the gas-phase dissociative electron attachment e⁻ + CrI3 → CrI2 + I⁻
functional: r2SCAN-D4//ωB97X-D3(BJ)
remark: not checked against measurements
thermochemical threshold Eth(0 K): -1.10 eV

the gas-phase dissociative ionization e⁻ + SiCl2(NCO) → SiCl(NCO)⁺ + Cl + 2 e⁻
functional: B2GP-PLYP-D3(BJ)//ωB97X-D3(BJ)
remark: not checked against measurements
thermochemical threshold Eth(0 K): 12.13 eV

the gas-phase dissociative electron attachment e⁻ + Bi(OH)3 → Bi(OH)2⁻ + OH
functional: CCSD(T)//ωB97X-D3(BJ)
remark: not checked against measurements
thermochemical threshold Eth(0 K): 2.05 eV

the gas-phase dissociative ionization e⁻ + Zr(NEtMe)4 → Zr(NEtMe)3⁺ (rearranged) + NEtMe + 2 e⁻
functional: PBE0-D3(BJ)//ωB97X-D3(BJ)
remark: not checked against measurements
thermochemical threshold Eth(0 K): 8.38 eV

the gas-phase dissociative ionization e⁻ + BiO → Bi⁺ + O + 2 e⁻
functional: B2GP-PLYP-D3(BJ)//ωB97X-D3(BJ)
remark: not checked against measurements; an atom's spin-orbit lowering may be too small
thermochemical threshold Eth(0 K): 11.00 eV

the gas-phase dissociative ionization e⁻ + ZrCl3(OCH2CF3) → ZrCl3 + OCH2CF3⁺ (rearranged) + 2 e⁻
functional: ωB97M-V//ωB97X-D3(BJ)
remark: not checked against measurements
thermochemical threshold Eth(0 K): 12.74 eV

the gas-phase ion-pair formation e⁻ + SiMe3(acac) → SiMe2(acac)⁺ + CH3⁻ + e⁻, acac: acetylacetonato
functional: r2SCAN-D4//ωB97X-D3(BJ)
remark: not checked against measurements
thermochemical threshold Eth(0 K): 7.16 eV

gas-phase ion-pair formation e⁻ + Ge(vinyl)2 → Ge(vinyl)⁺ + C2H3⁻ + e⁻
functional: B2GP-PLYP-D3(BJ)//ωB97X-D3(BJ)
remark: not checked against measurements
thermochemical threshold Eth(0 K): 9.47 eV

gas-phase reaction e + H₃PO₃ → HOPHO₂⁺ + H + 2e with rearrangement of the fragment ion, parent molecule: phosphonic acid
functional: B2GP-PLYP-D3(BJ)//ωB97X-D3(BJ)
remark: not checked against measurements
thermochemical threshold Eth(0 K): 11.92 eV

the gas-phase dissociative electron attachment e⁻ + SiCl(NCO) → Si(NCO) + Cl⁻
functional: B2GP-PLYP-D3(BJ)//ωB97X-D3(BJ)
remark: not checked against measurements
thermochemical threshold Eth(0 K): 0.88 eV

gas-phase ion-pair dissociation e⁻ + IrClBr → IrBr⁺ + Cl⁻ + e⁻
functional: PBE0-D3(BJ)//ωB97X-D3(BJ)
remark: not checked against measurements
thermochemical threshold Eth(0 K): 9.26 eV

gas-phase DEA reaction MoO₂Br + e⁻ → MoOBr + O⁻
functional: ωB97M-V//ωB97X-D3(BJ)
remark: not checked against measurements; unsure, as CCSD(T) disagrees
thermochemical threshold Eth(0 K): 4.57 eV

the gas-phase dissociative electron attachment e⁻ + HCOOH → O2CH + H⁻, parent molecule: formic acid
functional: B2GP-PLYP-D3(BJ)//ωB97X-D3(BJ)
remark: not checked against measurements
thermochemical threshold Eth(0 K): 4.27 eV

gas-phase ion-pair dissociation e⁻ + SO₂Br₂ → SOBr₂⁺ + O⁻ + e⁻
functional: CCSD(T)//ωB97X-D3(BJ)
remark: not checked against measurements
thermochemical threshold Eth(0 K): 12.82 eV

gas-phase dissociative ionization e⁻ + LuMe2 → LuMe⁺ + CH3 + 2 e⁻
functional: r2SCAN-D4//ωB97X-D3(BJ)
remark: not checked against measurements
thermochemical threshold Eth(0 K): 8.59 eV

the gas-phase dissociative ionization e⁻ + SbOF3 → SbF3⁺ + O + 2 e⁻
functional: ωB97M-V//ωB97X-D3(BJ)
remark: not checked against measurements
thermochemical threshold Eth(0 K): 13.77 eV

gas-phase dissociative ionization e⁻ + V(NMe2)4 → V(NMe2)3⁺ + NMe2 + 2 e⁻
functional: ωB97M-V//ωB97X-D3(BJ)
remark: not checked against measurements
thermochemical threshold Eth(0 K): 8.94 eV

gas-phase electron-impact dissociative ionization MoF₅Cl + e⁻ → F⁺ + MoF₄Cl + 2e⁻
functional: ωB97M-V//ωB97X-D3(BJ)
remark: not checked against measurements
thermochemical threshold Eth(0 K): 20.63 eV

gas-phase dissociative ionization e⁻ + SiF(OEt) → Si(OEt)⁺ + F + 2 e⁻
functional: ωB97M-V//ωB97X-D3(BJ)
remark: not checked against measurements
thermochemical threshold Eth(0 K): 12.49 eV

the gas-phase ion-pair formation e⁻ + CMe4 → tBu⁺ + CH3⁻ + e⁻, parent molecule: neopentane
functional: ωB97M-V//ωB97X-D3(BJ)
remark: not checked against measurements
thermochemical threshold Eth(0 K): 10.22 eV

the gas-phase dissociative ionization e⁻ + SnH3(SiMe3) → SnH3⁺ + SiMe3 + 2 e⁻
functional: PBE0-D3(BJ)//ωB97X-D3(BJ)
remark: not checked against measurements
thermochemical threshold Eth(0 K): 10.51 eV

gas-phase electron–AlF₂ collision process yielding the AlF⁺ fragment ion, a neutral F atom and 2 free electrons
functional: r2SCAN-D4//ωB97X-D3(BJ)
remark: not checked against measurements
thermochemical threshold Eth(0 K): 14.21 eV

the gas-phase ion-pair formation e⁻ + Ni(MeCp)(allyl) → Ni(MeCp)⁺ + allyl⁻ + e⁻
functional: B2GP-PLYP-D3(BJ)//ωB97X-D3(BJ)
remark: not checked against measurements; the double hybrid and the other functionals disagree; a ground state's spin is unsure
thermochemical threshold Eth(0 K): 10.20 eV

gas-phase dissociative ionization e⁻ + Ge(dmamp)2 → Ge(dmamp) + dmamp⁺ (rearranged) + 2 e⁻, dmamp: 1-dimethylamino-2-methyl-2-propoxo
functional: ωB97M-V//ωB97X-D3(BJ)
remark: not checked against measurements
thermochemical threshold Eth(0 K): 8.84 eV